First-principles data

According to r2SCAN+rVV10, CO adsorbed on hydroxylated MgO(111), with 13.1 bridging OH per nm² (coverage 1.09 per nm², intact) has a shortest nonbonded C···H distance between adsorbate C and surface H of 2.36 Å and a largest change in C–O bond distance upon adsorption of 0.001 Å.
According to r2SCAN+rVV10//rev-vdW-DF2, Ir(acac)3* → Ir(acac)2* + acac* on Zn-precovered Ir(111) (15.5 Zn/nm²) (1.61 nm² cell, acac: acetylacetonate) (remark: the same calculation in rev-vdW-DF2 missed its lab check on clean surfaces' barriers; the clean surface was searched harder than the layer; it binds differently on the clean surface; the clean surface's value is doubtful) has a change in transition-state energy from the clean surface, with both energies relative to the gas of 2.66 eV.